First-principles data

HSE06 gives N on O's site in HfZrO4 (space group Pc) (on the O site with 2 Hf + 2 Zr neighbours at a mean 2.19 Å, net spin 0 μB at charge +7 and 1 μB at charge +6, in a metastable form at charge +6) (remark: it has rearranged away from the named sites; one charge is never the lowest (negative U); an unsure charge correction; a lower structure may be missing; such values missed their lab check) a relaxation energy in charge state +7, from the equilibrium geometry of charge state +6 of 1.17 eV, a S (q = +7, from the q = +6 geometry) of 29, an effective phonon frequency ħΩ for charge state +7 in the +7/+6 configuration coordinate diagram of 34 meV and an effective phonon frequency ħΩ for charge state +6 in the +7/+6 configuration coordinate diagram of 33 meV.
r2SCAN predicts that V_O-Cu_Zn in ZnO (net magnetization 0 μB (q = +1), 1 μB (q = 0)) (remark: one charge is never the lowest (negative U); from an extrapolated curve; such values missed their lab check) has a relaxation energy in charge state 0, from the equilibrium geometry of charge state +1 of 1.25 eV.
r2SCAN gives As_O in bixbyite In₂O₃ (total magnetization (μB): 0 for q = +5, 1 for q = +4, metastable minimum for q = +5) (remark: it has rearranged away from the named sites; one charge is never the lowest (negative U); an unsure charge correction; such values missed their lab check) a relaxation energy in charge state +5, from the equilibrium geometry of charge state +4 of 1.31 eV.
DD-r2SCAN predicts that V_Ga-As_Ga in GaAs (net magnetization 1 μB (q = 0), 0 μB (q = -1)) (remark: from an extrapolated curve; such values missed their lab check) has a relaxation energy in charge state 0, from the equilibrium geometry of charge state -1 of 0.12 eV and a S (q = 0, from the q = -1 geometry) of 9.9.
DD-r2SCAN gives V_O-S_O in β-Ga₂O₃ (3-fold Ga-coordinated O site (mean distance 1.91 Å) and 3-fold Ga-coordinated O site (mean distance 1.91 Å), total magnetic moment 1 μB for q = +1 and 0 μB for q = 0, metastable configuration for q = 0) (remark: one charge is never the lowest (negative U); such values missed their lab check) a relaxation energy in charge state +1, from the equilibrium geometry of charge state 0 of 1.87 eV and a relaxation energy in charge state 0, from the equilibrium geometry of charge state +1 of 1.34 eV.
DD-r2SCAN predicts that V_O-Y_Hf in baddeleyite-type HfO₂ (on O bonded to 3 Hf at 2.08 Å on average, magnetization 0 μB per cell at charge -1 and 1 μB per cell at charge -2) (remark: the pair isn't bound at some charges; such values missed their lab check) has a relaxation energy in charge state -1, from the equilibrium geometry of charge state -2 of 0.87 eV, a S (q = -1, from the q = -2 geometry) of 21, an effective phonon frequency ħΩ for charge state -1 in the -1/-2 configuration coordinate diagram of 33 meV and an effective phonon frequency ħΩ for charge state -2 in the -1/-2 configuration coordinate diagram of 32 meV.
DD-r2SCAN gives V_Ga-Si_Ga in GaN (net magnetization 1 μB (q = -1), 0 μB (q = -2)) (remark: such values missed their lab check) a relaxation energy in charge state -1, from the equilibrium geometry of charge state -2 of 0.61 eV, a S (q = -1, from the q = -2 geometry) of 14, an effective phonon frequency ħΩ for charge state -1 in the -1/-2 configuration coordinate diagram of 38 meV, a relaxation energy in charge state -2, from the equilibrium geometry of charge state -1 of 0.68 eV, a S (q = -2, from the q = -1 geometry) of 15 and an effective phonon frequency ħΩ for charge state -2 in the -1/-2 configuration coordinate diagram of 41 meV.
HSE06 gives C_O in monoclinic ZrO₂ (on O bonded to 3 Zr at 2.09 Å on average, magnetization 1 μB per cell at charge +3 and 2 μB per cell at charge +2) (remark: it has rearranged away from the named sites; one charge is never the lowest (negative U); the spin is unsure; such values missed their lab check) a relaxation energy in charge state +3, from the equilibrium geometry of charge state +2 of 2.07 eV.